Calculated properties

According to BEEF-vdW on rev-vdW-DF2 geometries, an ordered monolayer of the amine C8H19N (R-NH2 → RNH2*, R = octyl) on bare β-Mo<sub>2</sub>N(001) (3.69 × 10¹⁴ molecules/cm², 2 per cell) (remark: this kind of calculation missed its lab check; r2SCAN+rVV10's magnetism here may be an artefact; such changes were mostly too negative) has a change in work function on coating of -2.08 eV. According to r2SCAN+rVV10 on rev-vdW-DF2 geometries, an ordered monolayer of the carboxylic acid C13H26O2 (R-COOH → RCOO* + H*, R = dodecyl, H* on a surface anion) on unpassivated (110) face of rutile-structured SnO<sub>2</sub> (4.66 × 10¹⁴ molecules/cm², 2 per cell) (remark: this kind of calculation missed its lab check; sensitive to the slab's thickness; such changes were mostly too negative; not every molecule is bonded to the surface; protons moved, so the layer isn't quite the equation's product) has a change in work function on coating (the step in the vacuum level, with no band bending) of -2.19 eV. At the BEEF-vdW on rev-vdW-DF2 geometries level, an ordered monolayer of the alcohol C10H5F17O (R-OH → RO* + H*, R = 1H,1H,2H,2H-perfluorodecyl, H* on a surface anion) on α-Al<sub>2</sub>O<sub>3</sub> (surface orientation (1-102), no adsorbates) (3.08 × 10¹⁴ molecules/cm², 3 per cell) (remark: this kind of calculation missed its lab check; such changes were mostly too negative) shows a change in work function on coating (the step in the vacuum level, with no band bending) of 0.33 eV. According to r2SCAN+rVV10 on rev-vdW-DF2 geometries, an ordered monolayer of the phosphonic acid C10H6F17O3P (R-PO(OH)2 → RPO3* + H2, R = 1H,1H,2H,2H-perfluorodecyl) on clean Co(0001) (3.81 × 10¹⁴ molecules/cm², 2 per cell) (remark: this kind of calculation missed its lab check; such changes were mostly too negative) has a change in work function on coating of 0.65 eV. At the rev-vdW-DF2 level, an ordered monolayer of the phosphonic acid C4H11O3P (R-PO(OH)2 → RPO3H* + ½ H2, R = butyl) on bare WC(0001), ending in W (3.42 × 10¹⁴ molecules/cm², 1 per cell) (remark: this kind of calculation missed its lab check; such changes were mostly too negative) shows a change in work function on coating of -2.58 eV. According to rev-vdW-DF2, an ordered monolayer of the sulfonic acid C12H26O3S (R-SO3H → RSO3* + ½ H2, R = dodecyl) on clean Au(111) (3.43 × 10¹⁴ molecules/cm², 1 per cell) (remark: this kind of calculation missed its lab check; such changes were mostly too negative; without the herringbone reconstruction) has a change in work function on coating of 0.67 eV. According to rev-vdW-DF2, an ordered monolayer of the thiol C12H26S (R-SH → RS* + ½ H2, R = dodecyl) on clean NiAl(110) surface (3.46 × 10¹⁴ molecules/cm², 2 per cell) (remark: this kind of calculation missed its lab check; such changes were mostly too negative) has a change in work function on coating of -1.07 eV. At the optB88-vdW on rev-vdW-DF2 geometries level, an ordered monolayer of the amine C18H39N (R-NH2 → RNH2*, R = octadecyl) on bare Rh(111) (5.36 molecules per nm², 1 per cell) (remark: this kind of calculation missed its lab check; such changes were mostly too negative; noisy by about 0.05 eV) shows a change in work function on coating of -3.37 eV. At the optB88-vdW on rev-vdW-DF2 geometries level, an ordered monolayer of the sulfonic acid C4H10O3S (R-SO3H → RSO3* + H*, R = butyl, H* on a surface anion) on clean MgO(100) surface (4.55 × 10¹⁴ molecules/cm², 2 per cell) (remark: this kind of calculation missed its lab check; such changes were mostly too negative) shows a change in work function on coating (the step in the vacuum level, with no band bending) of 1.34 eV. According to optB88-vdW on rev-vdW-DF2 geometries, an ordered monolayer of the sulfonic acid C4H10O3S (R-SO3H → RSO3* + H*, R = butyl, H* on a surface anion) on bare wurtzite ZnO(10-10) (2.39 molecules per nm², 2 per cell) (remark: this kind of calculation missed its lab check; such changes were mostly too negative) has a change in work function on coating (the step in the vacuum level, with no band bending) of 0.15 eV. At the rev-vdW-DF2 level, an ordered monolayer of the amine C8H19N (R-NH2 → RNH2*, R = octyl) on clean monoclinic ZrO<sub>2</sub>(001) (2.48 × 10¹⁴ molecules/cm², 2 per cell) (remark: this kind of calculation missed its lab check; such changes were mostly too negative; the surface may rebuild to a lower form; includes a rearrangement of the surface) shows a change in work function on coating (the step in the vacuum level, with no band bending) of -1.59 eV. According to optB88-vdW on rev-vdW-DF2 geometries, an ordered monolayer of the alkyne C10H18 (Si-H* + R-C≡CH → Si-CH=CHR*, R = octyl) on Si(110) surface whose outermost atoms are each bonded to one terminal H (3.19 × 10¹⁴ molecules/cm², 2 per cell) (remark: this kind of calculation missed its lab check; such changes were mostly too negative) has a change in work function on coating (the step in the vacuum level, with no band bending) of -0.75 eV. At the optB88-vdW on rev-vdW-DF2 geometries level, an ordered monolayer of the amine C6H7N (R-NH2 → RNH2*, R = phenyl) on clean Re(0001) (3.81 × 10¹⁴ molecules/cm², 2 per cell) (remark: this kind of calculation missed its lab check; such changes were mostly too negative; noisy by about 0.05 eV; not every molecule is bonded to the surface; a ring has leant over, and binds through its carbons) shows a change in work function on coating of -2.02 eV. According to rev-vdW-DF2, an ordered monolayer of the carboxylic acid C7HF5O2 (R-COOH → RCOO* + H*, R = pentafluorophenyl, H* on a surface anion) on bare monoclinic HfO2(001) (2.53 molecules per nm², 2 per cell) (remark: this kind of calculation missed its lab check; such changes were mostly too negative; the surface may rebuild to a lower form; includes a rearrangement of the surface) has a change in work function on coating (the step in the vacuum level, with no band bending) of -0.89 eV. According to BEEF-vdW on rev-vdW-DF2 geometries, an ordered monolayer of the carboxylic acid C12H22O2 (R-COOH → RCOO* + ½ H2, R = undec-10-enyl) on clean Ir(111) (3.93 × 10¹⁴ molecules/cm², 1 per cell) (remark: this kind of calculation missed its lab check; such changes were mostly too negative) has a change in work function on coating of -1.63 eV. According to BEEF-vdW on rev-vdW-DF2 geometries, an ordered monolayer of the amine C8H19N (R-NH2 → RNH2*, R = octyl) on clean Al(111) (4.15 × 10¹⁴ molecules/cm², 2 per cell) (remark: this kind of calculation missed its lab check; such changes were mostly too negative; a thicker slab binds a little more weakly; its size may be too small, as electrons may leak into the layer) has a change in work function on coating of -2.40 eV.